Task: estimate the r2SCAN result for HfNaCsF6 (F-43m).
Answer: total magnetic moment per atom 0.0 μB per atom

Q: What does r2SCAN give for Li2B (Cmcm)?
A: The total magnetic moment per atom is 0.0 μB per atom.

Task: estimate the r2SCANh result for Mo3Al4Zn4O16 (P63mc).
Answer: total magnetic moment per atom 0.0 μB per atom

Task: estimate the r2SCAN result for Li7NbO4F4 (Fmm2).
Answer: total magnetic moment per atom 0.0 μB per atom

Task: estimate the r2SCAN result for Au2NaKH6 (I-4m2).
Answer: total magnetic moment per atom 0.0 μB per atom

Q: What does r2SCAN give for TlKF2 (Fm-3m)?
A: The total magnetic moment per atom is 0.0 μB per atom.

Task: estimate the r2SCAN+rVV10 result for cubic Rb2Te.
Answer: total magnetic moment per atom 0.0 μB per atom

Task: estimate the rev-vdW-DF2 result for BeIrThSi2 (I4mm).
Answer: total magnetic moment per atom 0.0 μB per atom

Q: What does r2SCAN give for BeZrB (Pmmm)?
A: The total magnetic moment per atom is 0.0 μB per atom.

Q: What does r2SCAN+rVV10 give for spinel In2ZnS4?
A: The total magnetic moment per atom is 0.0 μB per atom.

Q: What does r2SCAN give for Pt4B (R3c)?
A: The total magnetic moment per atom is 0.0 μB per atom.

Task: estimate the r2SCAN result for PtGa (P63/mmc).
Answer: total magnetic moment per atom 0.0 μB per atom

Q: What does r2SCAN give for KV3O12SeTe (P63)?
A: The total magnetic moment per atom is 0.0 μB per atom.

Q: What does r2SCAN give for SrCaTi2O6 (Pmc21)?
A: The total magnetic moment per atom is 0.0 μB per atom.

Task: estimate the r2SCAN+rVV10 result for RaBeCl4 (C2/m).
Answer: total magnetic moment per atom 0.0 μB per atom

Q: What does r2SCAN+rVV10 give for ZnPtRb4O2 (C2/m)?
A: The total magnetic moment per atom is 0.0 μB per atom.

Q: What does r2SCAN give for BePd (P213)?
A: The total magnetic moment per atom is 0.0 μB per atom.

Q: What does r2SCAN+rVV10 give for BaSe2H2 (Pnma)?
A: The total magnetic moment per atom is 0.0 μB per atom.

Q: What does r2SCAN give for IrRu (R-3m)?
A: The total magnetic moment per atom is 0.0 μB per atom.

Task: estimate the r2SCAN result for Ir2KSi2 (I4/mmm).
Answer: total magnetic moment per atom 0.0 μB per atom

Q: What does HSE06 give for Cd3TeO6 (R3)?
A: The total magnetic moment per atom is 0.0 μB per atom.

Q: What does r2SCAN+rVV10 give for NbTe3 (P21/m)?
A: The total magnetic moment per atom is 0.0 μB per atom.

Task: estimate the r2SCAN result for NaAuS2O8 (P21/c).
Answer: total magnetic moment per atom 0.0 μB per atom

Task: estimate the r2SCAN result for CdPd2Ca2 (Immm).
Answer: total magnetic moment per atom 0.0 μB per atom

Task: estimate the r2SCAN result for PdCeGe (Pnma).
Answer: total magnetic moment per atom 0.0 μB per atom

Q: What does r2SCAN give for YSe2 (P4/nmm)?
A: The total magnetic moment per atom is 0.0 μB per atom.

Q: What does r2SCAN give for AgHgCO3F (P-6)?
A: The total magnetic moment per atom is 0.0 μB per atom.

Task: estimate the r2SCAN result for Sc3Cd4 (R-3).
Answer: total magnetic moment per atom 0.0 μB per atom

Task: estimate the r2SCAN+rVV10 result for Ni2Y2I (P63/mmc) (remark: the magnetic order is undecided).
Answer: total magnetic moment per atom 0.0 μB per atom

Q: What does r2SCAN give for AlCa3N (Pm-3m)?
A: The total magnetic moment per atom is 0.0 μB per atom.

Q: What does r2SCAN+rVV10 give for NaMn2AuP2 (I4mm)?
A: The total magnetic moment per atom is 0.0 μB per atom.

Q: What does r2SCAN+rVV10 give for K2B4O7 (P-1)?
A: The total magnetic moment per atom is 0.0 μB per atom.